Crystal, Symmetry, System, Theory, Remark, Result
baddeleyite (ZrO2), -, "substitutional barium impurity at the zirconium site (BaZr), charge -1, spin 1/2, about C1 symmetry, nucleus: O with 3 Zr at 2.06 to 2.14 Å, 2.7 Å from the atom with the most spin", HSE06, this charge is never the stable one, net p spin on the atom (in its PAW sphere) 0.017 electrons
SnCl2 + SiHCl3 → Sn(SiCl3)Cl + HCl silylation transition state in the gas phase, -, singlet path, ωB97X-D3(BJ), -, Sn-Cl distance (breaking bond) 2.68 Å; Sn-Cl Mayer bond order (breaking bond) 0.51; H-Si distance (breaking bond) 1.89 Å; H-Si Mayer bond order (breaking bond) 0.31; Sn-Si distance (forming bond) 2.81 Å; Sn-Si Mayer bond order (forming bond) 0.53
Cu, "Fm-3m, #225", "magnesium as a solute on the (111) face, unreconstructed, with the B step (close-packed, with a triangular microfacet), on the vicinal (332) surface with terraces 11.7 Å wide, one Mg per 7.6 Å of step, relative to Mg in place of a top-layer Cu atom in the terrace's middle", PBEsol, not checked against measurements, "site energy (in place of a step-edge Cu atom) -0.23 eV; site energy (in place of a top-layer Cu atom at the step's foot) 0.47 eV; site energy (attached to the step as an adatom, with the extra Cu atom at the bulk's energy) -0.08 eV; site energy (as an adatom on the terrace, with the extra Cu atom at the bulk's energy) 0.42 eV"
zinc-blende ZnSe, -, "lithium–nitrogen complex (LiZn–NSe), charge -1, C3v symmetry, local vibrational mode: the 3rd highest of 3, degenerate", HSE06 at r²SCAN's lattice, the cell may be too small, "harmonic wavenumber (64-site cell, one k-point) 334 cm-1"
NiSi, Pnma, "F-O pair (F off-centre on a vacant Si site and O off-centre on a vacant Ni site), MnP type structure, 96-site supercell, 2.47 Å apart, on lattice sites 2.26 Å apart, sharing no host neighbours, F beside 2 Ni, O beside 3 Si", RPBE on rescaled r²SCAN geometries, "not checked against measurements; may include binding to the vacancies beside the guests; the interaction reaches far, so further shells and periodic images may matter", binding energy (positive if they attract) 0.952 eV
a bilayer of SnSSe (S-Sn-Se from the bottom) on ZrSe2 in AbC BcA stacking, -, "sites lettered from the bottom, anions in capitals, strained to a common lattice", optB86b-vdW, "not checked against measurements; rough, as the gap is nearly or fully closed; sensitive to the choice of valence shells", energy relative to AbC AbC stacking 27.06 meV per unit cell; interlayer spacing between the facing atomic planes 3.047 Å
Ti5Si3, "P6_3/mcm, #193", "carbon interstitial (C_i), most stable site, C next to 6 Ti, C taken from CH4 with release of H2", r²SCAN+rVV10 on rescaled r²SCAN geometries, not checked against measurements, solution energy (without zero-point energy) -0.84 eV; solution energy (with zero-point energy from r2SCAN) -1.41 eV
luzonite Ga0.75Al0.25As, -, "tantalum interstitial (Ta_i), an ordered alloy", r²SCAN with HSE06 band edges, "a lower state may be missing; spin-orbit coupling matters here, and is left out; less sure for a partly filled d or f shell", transition level above valence band (+2/+1) 0.84 eV; transition level below conduction band (+2/+1) 0.83 eV; transition level above valence band (+1/0) 1.23 eV; transition level below conduction band (+1/0) 0.44 eV
SiHCl3* dissociation to SiHCl2* and Cl* on the Co/Si-terminated CoSi(100) surface at a preadsorbed Co coverage of 20.5 nm⁻², -, 1.17 nm² cell, rev-vdW-DF2, this method missed its lab check on clean surfaces' barriers; further bonds break past the saddle, energy of the transition state relative to the gas-phase reactant -0.46 eV
an extra W atom in porous organosilicate glass (SiCOH) with two methyl groups to three Si, -, Fermi level at mid-gap, PBEsol on r²SCAN geometries, not checked against measurements; the glass is a bond-switching model; a higher charge may be more stable; no lower charge was tried; this method may prefer other sites, most stable charge state 0.00 e
wurtzite GaN, P63mc, "Ca on Ga's site next to In on Ga's site, charge +1, spin 1, about Cs symmetry, nucleus: Ga with 4 N at 1.92 to 1.96 Å, 1.96 Å from the atom with the most spin, mean of 2 alike", PBEsol on HSE06 geometries, -, quadrupole coupling eQVzz/h of ⁶⁹Ga 13.2 MHz; net spin on the atom (in its Voronoi cell) -0.001 electrons
W, "Im-3m, #229", "interstitial carbon atom at a ⟨100⟩-type edge dislocation, Burgers vector ⟨100⟩, line along ⟨011⟩, glide plane (011), one defect per 8.9 Å of line", r²SCAN on PBEsol geometries, this method missed its lab check, binding energy to the dislocation (positive if they attract) 3.14 eV
CH2 on Ru(0001) with preadsorbed ethylbenzene (1.3 molecules/nm²), -, "1.59 nm² cell, PhEt: ethylbenzene", r²SCAN+rVV10//rev-vdW-DF2, the same calculation in rev-vdW-DF2 missed its lab check on clean surfaces; the clean surface's cell may differ in width, change in adsorption energy from the clean surface (positive if weaker) 0.05 eV
a C vacancy near the interface of Al2O3 on 4H-SiC(0001), -, "1.4 Å into the 4H-SiC from interface 1, the Si face, (0001), of 4H-SiC against Al2O3, at a site bonded to 4 Si", HSE06, one site in one model; this method missed its lab check; includes rebonding, mass-weighted displacement ΔQ between the charge states (0/-2) 5.8 amu^½ Å
isolated W atom on a WSe2 monolayer under 1.5% in-plane biaxial tensile strain, -, -, PBEsol, "the same calculation in r2SCAN+rVV10 missed its lab check on metal adatoms; a closer site of lower spin may have been missed; the adatom is metastable, as it's lower once it enters or rearranges the surface", adsorption energy from the free atom (negative if bound) -1.626 eV
(-111) surface of HfF4, -, "reaction Hf* + F* + Hhfac(g) → Hf(hfac)* + HF(g) at a top Hf atom (originally bonded to 6 F), 1.78 nm² cell", ωB97M-V//r²SCAN+rVV10, not checked against measurements, reaction energy of the ligand's uptake -0.64 eV
molybdenite (MoS2), "P6_3/mmc, #194", "oxygen–tungsten complex (OS–WMo), 2H polytype, at the measured lattice, charge 0", r2SCAN, -, Bader charge of S (mean over 2 atoms 3.9 Å from the defect's centre) -0.62 e; Bader charge of Mo (one atom 4.0 Å from the defect's centre) 1.25 e; Bader charge of S (mean over 2 atoms 4.0 Å from the defect's centre) -0.63 e; Bader charge of S (mean over 2 atoms 4.5 Å from the defect's centre) -0.63 e
ordered Hf0.5Zr0.5O2, "Pc, #7", "yttrium–vacancy complex (YZr–VO), on the O site with 1 Hf + 2 Zr neighbours at a mean 2.11 Å, net spin 0 μB at charge +1 and 1 μB at charge 0", HISS, this method missed its lab check, transition level above valence band (+1/0) 4.52 eV; transition level below conduction band (+1/0) 1.98 eV
"hydroxylated monoclinic HfO2(-111), with 2.3 terminal OH and 2.3 bridging OH per nm²", -, "band of the O-H stretch of OH bonded to Hf (one mode per cell) at the reacting site before the step O-H* + TaCl5 → O-TaCl4* + HCl, 1.3 nm² cell", PBEsol, such values missed their lab check in r2SCAN+rVV10, harmonic wavenumber 3704 cm-1
oxidation by aqueous H2SO5 of the Si-Si bond at a (100)-like SiHF-Si edge site of the H-terminated Si10 cage model of silicon, -, "3 further explicit waters, etchant at 1 mol/L, its parts already together, multistep oxidation", r²SCAN-D4/SMD//B3LYP-D4, this method missed its lab check, "Gibbs energy barrier at 25 °C (largest rise from the reactants or any minimum reached first) 82.8 kJ/mol; log10 of the Eyring rate per bond in s⁻¹ (25 °C, 1 mol/L of preassociated etchant) -1.7"
vitreous Hf2Si2O5N2, -, "reaction Si-N + HBr → Si-Br + H-N of one molecule with one Si-N bond, at one 1.78 Å bond picked for a low transition state, with the attacked Si bonded to 2 O and 2 N, and the leaving N to 1 Si and 3 Hf at angles of 98°, 112° and 136° to the bond", r²SCAN+rVV10, this method missed its lab check on reaction energies; a learned potential made the glass; other bonds change too; the search is unsure in glasses with a metal, "reaction energy (from the free gas and the empty glass, negative if favourable) 0.16 eV"
gaseous SnCl4(NH3), -, name: amminetetrachlorotin, G0W0@ωB97X-D3(BJ)//ωB97X-D3(BJ), not checked against measurements, "binding energy of occupied level 2 (counted from the highest, with levels of like energy grouped) 11.8 eV; binding energy of occupied level 3 (counted from the highest, with levels of like energy grouped) 12.0 eV; binding energy of occupied level 4 (counted from the highest, with levels of like energy grouped) 12.2 eV; binding energy of occupied level 5 (counted from the highest, with levels of like energy grouped) 13.8 eV; binding energy of occupied level 6 (counted from the highest, with levels of like energy grouped) 14.6 eV; binding energy of occupied level 7 (counted from the highest, with levels of like energy grouped) 17.4 eV"
O vacancy next to 2 N incorporated in place of 2 O near the interface of an amorphous SiO2 film on amorphous InGaZnO4 in model 2, -, 6.6 Å into the amorphous InGaZnO4 from interface 1, HSE06, one site in one model; a nearby site is lower; a lower state of another sort isn't counted; a lower structure may be missing; involves a charge at which two N have bonded as N2 or its anion; includes a wider rearrangement of the stack; an unsure charge correction; not checked against measurements, passivation reaction energy (negative if exothermic) exchanging atoms with N2 molecules and O2 molecules (Fermi level at mid-gap of amorphous InGaZnO4) 0.08 eV
WC, "P-6m2, #187", "WC-type structure, under a constant hydrostatic pressure of 4 GPa, in shear on (0001) along [1-100], other stresses relaxed, stress and strain counted from the hydrostatic state", PBEsol, -, true shear stress (at 1.4% shear strain) 4.62 GPa; true shear stress (at 3.5% shear strain) 11.5 GPa; true shear stress (at 7% shear strain) 22.3 GPa; true shear stress (at 10.5% shear strain) 31.7 GPa; true shear stress (at 14% shear strain) 37.4 GPa; true shear stress (at 15.8% shear strain) 38.3 GPa